{"compound": "(NH4)3KCu2Cl8·4H2O", "space_group": "No. 81", "method": "r2SCAN+rVV10", "in-plane (ab) electron effective mass [m_e]": 33, "electron mass parallel to the c-axis [m_e]": 46}
{"compound": "CuMoF6", "space_group": "No. 139", "method": "r2SCAN+U", "in-plane (ab) electron effective mass [m_e]": 2.8, "electron mass parallel to the c-axis [m_e]": 0.80}
{"compound": "Cs2AcScSe4", "space_group": "No. 10", "method": "r2SCAN+rVV10", "electron mass parallel to the b-axis [m_e]": 0.46, "electron effective mass at 11° from [101] [m_e]": 0.70, "electron effective mass at 2° from [10−1] [m_e]": 1.1}
{"compound": "Tl2CeNdS4", "space_group": "No. 10", "method": "r2SCAN+rVV10", "electron effective mass at 13° from [10−1] [m_e]": 3.3, "electron mass parallel to the b-axis [m_e]": 4.5, "electron effective mass at 8° from [101] [m_e]": 6.2}
{"compound": "K2BaPuO4", "space_group": "No. 10", "method": "r²SCAN", "effective electron mass at 10° to the a direction [m_e]": 1.2, "electron mass parallel to the b-axis [m_e]": 2.5, "effective mass of electrons at an angle of 10° to the normal of the ab plane [m_e]": 5.2}
{"compound": "BaLa4Co5O15", "space_group": "No. 2", "method": "r2SCAN+U", "effective electron mass at 18° to the a direction [m_e]": 1.4, "effective mass of electrons at an angle of 17° to the normal of the ab plane [m_e]": 3.4, "electron effective mass at 13° from [1−10] [m_e]": 5.7}
{"compound": "silver chromium diselenide", "space_group": "No. 164", "method": "r²SCAN", "in-plane (ab) electron effective mass [m_e]": 0.29, "electron mass parallel to the c-axis [m_e]": 0.45}
{"compound": "BaZn2Sn2O7", "space_group": "No. 139", "method": "r²SCAN", "in-plane (ab) electron effective mass [m_e]": 0.26, "electron mass parallel to the c-axis [m_e]": 0.30}
{"compound": "sodium tetrafluoridobromate(III)", "space_group": "No. 140", "method": "r²SCAN", "in-plane (ab) electron effective mass [m_e]": 1.2, "electron mass parallel to the c-axis [m_e]": 1.2}
{"compound": "RbVOF3", "space_group": "Pbam", "method": "r2SCAN+U", "electron mass parallel to the c-axis [m_e]": 3.1}
{"compound": "C2H4Cl2Pt", "space_group": "No. 2", "method": "r2SCAN+rVV10", "effective electron mass at 21° to the a direction [m_e]": 0.94, "m_e* at 21° from the (010) plane normal [m_e]": 2.9, "m_e* (⊥ ab) [m_e]": 48}
{"compound": "SrAl3(BO3)4", "space_group": "R32", "method": "r²SCAN", "in-plane (ab) electron effective mass [m_e]": 6.3, "electron mass parallel to the c-axis [m_e]": 38}
{"compound": "Cs2ReI2Cl4", "space_group": "I4/mmm", "method": "r2SCAN+rVV10", "in-plane (ab) electron effective mass [m_e]": 7.0, "electron mass parallel to the c-axis [m_e]": 7.2}
{"compound": "Cs2LiCaBr5", "space_group": "No. 36", "method": "r2SCAN+rVV10", "effective electron mass in the a direction [m_e]": 0.44, "electron mass parallel to the c-axis [m_e]": 0.96, "electron mass parallel to the b-axis [m_e]": 6.0}
{"compound": "Tl2AgCuS2", "space_group": "No. 72", "method": "r2SCAN+rVV10", "effective electron mass in the a direction [m_e]": 0.16, "electron mass parallel to the c-axis [m_e]": 0.21, "electron mass parallel to the b-axis [m_e]": 0.35}
{"compound": "CaAg2P4O12", "space_group": "No. 125", "method": "r²SCAN", "in-plane (ab) electron effective mass [m_e]": 0.52, "electron mass parallel to the c-axis [m_e]": 0.47}
{"compound": "TbTmS2Br2", "space_group": "No. 25", "method": "r2SCAN+rVV10", "effective electron mass in the a direction [m_e]": 0.50, "electron mass parallel to the c-axis [m_e]": 0.93, "electron mass parallel to the b-axis [m_e]": 1.6}
{"compound": "CsIr(PO4)2", "space_group": "C2/m", "method": "r²SCAN", "effective electron mass in the a direction [m_e]": 1.9, "electron mass parallel to the b-axis [m_e]": 4.5}
{"compound": "KUBr5", "space_group": "No. 15", "method": "r2SCAN+U", "effective electron mass in the a direction [m_e]": 33}
{"compound": "Cs2TaI5Cl", "space_group": "No. 107", "method": "r2SCAN+rVV10", "in-plane (ab) electron effective mass [m_e]": 1.8, "electron mass parallel to the c-axis [m_e]": 1.0}
{"compound": "Li2P3", "space_group": "C2/m", "method": "r²SCAN", "electron mass parallel to the b-axis [m_e]": 0.24, "electron effective mass at 7° from [10−1] [m_e]": 0.34, "electron effective mass at 10° from [101] [m_e]": 0.72}
{"compound": "beta-dinickel diphosphate", "method": "r2SCAN+U", "effective electron mass at 30° to the a direction [m_e]": 2.4, "electron mass parallel to the b-axis [m_e]": 20}
{"compound": "RbBa2BiO", "space_group": "P4/mmm", "method": "r2SCAN+rVV10", "in-plane (ab) electron effective mass [m_e]": 0.57, "electron mass parallel to the c-axis [m_e]": 0.069}
{"compound": "Cs2Na2CeO4", "space_group": "No. 12", "method": "r²SCAN", "electron mass parallel to the b-axis [m_e]": 24}